CaBe2As2 (P-3m1)
functional: r2SCAN
calculated bandgap energy: 0.97 eV